With DFT (LDA), we obtain for Sn6Te4S5 in P1 (remark: doubtful: it includes the strain energy of another functional's geometry) a formation energy per atom of -0.4 eV per atom. Calculations on Hf6MnVN2 (hafnium manganese vanadium nitride) in Amm2 with DFT-PBEsol (remark: doubtful: the cell and its end members may not have kept one structure) yield a mixing energy relative to Hf3MnN and Hf3VN in the Cmcm structure of 18.38 meV per atom. Calculations on In_i (q = 0) in Sr2Ag3InGa4 intermetallic in P-4m2 (30-atom simulation cell) with DFT-r2SCAN yield a D(E) averaged from about 0.4 eV below to about 0.4 eV above EF of 0.372 states/eV per atom. With rVV10, we obtain for NbCoTe2 in P3m1 an elastic constant C13 of 15.29 GPa, an elastic constant C33 of 51.30 GPa, an elastic constant C44 of 9.12 GPa and a Poisson's ratio (Voigt–Reuss–Hill average) of 0.305.